First-principles data

Crystal	Symmetry	Theory	Remark	Result
TaW$_{2}$Si$_{6}$	C222	r²SCAN+rVV10	-	average DOS within approximately ±0.2 eV of the Fermi level 0.238 states/eV per atom
AgCuAl	P3m1	PBEsol	doubtful: the k-mesh, or the interpolation on it, may be too coarse	average DOS within approximately ±0.2 eV of the Fermi level 0.295 states/eV per atom
Pt$_{5}$InP	P4/mmm	PBE	-	average DOS within approximately ±0.2 eV of the Fermi level 0.186 states/eV per atom
LaHg2	P6/mmm	r²SCAN+SOC	-	average DOS within approximately ±0.2 eV of the Fermi level 0.728 states/eV per atom; average band velocity magnitude at E$_{F}$ 5.029 10⁵ m/s